Calculated properties

formula & symmetry & system & functional & result \\
\hline
orthorhombic ZrCuAl & Imma, no. 74 & -3% strain applied along the [010] axis & r2SCAN & density of states N(E) averaged over approximately E$_F$ ± 0.2 eV 1.108 states/eV per atom; E$_{strained}$ − E$_{unstrained}$ 10.73 meV per atom; σ$_{uniaxial}$ (tensile > 0) -7.112 GPa \\
HfAl8 & I4/mmm & - & r2SCAN & density of states N(E) averaged over approximately E$_F$ ± 0.2 eV 0.430 states/eV per atom \\